DFT results

compound & space group & system & theory & remark & result \\
\hline
SrZn2Sb2 & P-3m1 & +4.5% biaxial strain in the (0001) plane, other dimensions held & r2SCAN & - & energy relative to the unstrained cell 36.82 meV/atom; mean in-plane stress, positive in tension 4.311 GPa \\
MgGeN2 & R3m & +1.5% biaxial strain in the (0001) plane, other dimensions held & PET-MAD-S 1.6 (machine-learned potential) & - & energy relative to the unstrained cell 5.929 meV/atom; mean in-plane stress, positive in tension 5.076 GPa \\
SnGeSSe & R3m, rhombohedral & +3% (0001) biaxial strain & optB88-vdW & - & energy relative to the unstrained cell 10.74 meV/atom; mean in-plane stress, positive in tension 2.333 GPa \\
PbFCl-type CaFCl & - & -3% (001) biaxial strain & optB88-vdW & - & energy relative to the unstrained cell 9.486 meV/atom; mean in-plane stress, positive in tension -3.027 GPa \\
B4 MgSe & - & -1% (0001) biaxial strain & PET-OMat-S+D3(BJ) (machine-learned potential) & - & energy relative to the unstrained cell 1.246 meV/atom; mean in-plane stress, positive in tension -0.777 GPa \\
GeSSe & P3m1 & -1.5% uniaxial strain along [0001], other dimensions held & PET-OMat-S+D3(BJ) (machine-learned potential) & - & energy relative to the unstrained cell 0.246 meV/atom; uniaxial stress, positive in tension -0.410 GPa \\
MgZn2O3 & P3m1 & +1.5% uniaxial strain along [0001], other dimensions held & rigid-ion Morse (force field) & - & energy relative to the unstrained cell 1.861 meV/atom; uniaxial stress, positive in tension 3.381 GPa \\
NaAg₂ & Fd3̄m, cubic & +0.5% (001) biaxial strain & MACE-MPA-0 (machine-learned potential) & - & energy relative to the unstrained cell 0.196 meV/atom; mean in-plane stress, positive in tension 0.283 GPa \\
wurtzite InN & P6₃mc, hexagonal & +1.5% (0001) biaxial strain & PBE & - & energy relative to the unstrained cell 4.867 meV/atom; mean in-plane stress, positive in tension 3.436 GPa \\
MgZnO₂ & P3m1, trigonal & ε_[0001] = +3%, uniaxial & PET-OMAD-S (machine-learned potential) & - & energy relative to the unstrained cell 4.148 meV/atom; uniaxial stress, positive in tension 3.947 GPa \\
Ge₅Si & P3m1, trigonal & +2.25% (112̄0) biaxial strain & rev-vdW-DF2 & - & energy relative to the unstrained cell 10.13 meV/atom; mean in-plane stress, positive in tension 3.001 GPa \\
C & Fd-3m & -1% biaxial strain in the (001) plane & PBE & - & energy relative to the unstrained cell 4.260 meV/atom; mean in-plane stress, positive in tension -11.91 GPa \\
zincblende BeS & - & ε_[110] = -0.5%, uniaxial & rSCAN & - & energy relative to the unstrained cell 0.261 meV/atom; uniaxial stress, positive in tension -0.893 GPa \\
Nb₃Sb & Pm3̄n, cubic & -3.6% strain along [001], no Poisson relaxation & r2SCAN & - & energy relative to the unstrained cell 26.66 meV/atom; uniaxial stress, positive in tension -13.50 GPa \\
CdAs₂ & I4₁22, tetragonal & -1.6% (001) biaxial strain & PBE+D3 & - & energy relative to the unstrained cell 2.154 meV/atom; mean in-plane stress, positive in tension -0.876 GPa \\
wurtzite ZnO & P6₃mc, hexagonal & +0.75% (0001) biaxial strain & Tersoff (force field) & - & energy relative to the unstrained cell 0.911 meV/atom; mean in-plane stress, positive in tension 1.651 GPa \\
anatase (TiO₂) & - & -1% (001) biaxial strain & Buckingham (force field) & - & energy relative to the unstrained cell 3.083 meV/atom; mean in-plane stress, positive in tension -4.402 GPa \\
AlB2-type MgB2 & P6/mmm & -1.5% uniaxial strain along [11-20] & PET-OMat-S (machine-learned potential) & - & energy relative to the unstrained cell 2.908 meV/atom; uniaxial stress, positive in tension -6.342 GPa \\
hexagonal diamond Si & - & +1.5% strain along [112̄0], no Poisson relaxation & MS2 & - & energy relative to the unstrained cell 2.791 meV/atom; uniaxial stress, positive in tension 2.980 GPa \\
zincblende AlSb & - & ε_[110] = -1.5%, uniaxial & SevenNet-0 (machine-learned potential) & - & energy relative to the unstrained cell 1.080 meV/atom; uniaxial stress, positive in tension -0.772 GPa \\
rock-salt CaO & Fm-3m & +3.6% biaxial strain in the (001) plane, other dimensions held & PET-MAD-S 1.6 (machine-learned potential) & - & energy relative to the unstrained cell 26.24 meV/atom; mean in-plane stress, positive in tension 7.622 GPa \\
TiCd & P4/nmm, tetragonal & +3% (001) biaxial strain, out-of-plane dimension fixed & PBEsol & doubtful & energy relative to the unstrained cell 21.27 meV/atom \\
Ge₃Si & P4̄m2, tetragonal & -1.5% (001) biaxial strain & r2SCAN & - & energy relative to the unstrained cell 4.820 meV/atom; mean in-plane stress, positive in tension -2.408 GPa \\
K₄ZnAs₂ & R3̄m, rhombohedral & +2% (0001) biaxial strain & PET-MAD-S 1.6 (machine-learned potential) & - & energy relative to the unstrained cell 3.359 meV/atom; mean in-plane stress, positive in tension 0.663 GPa \\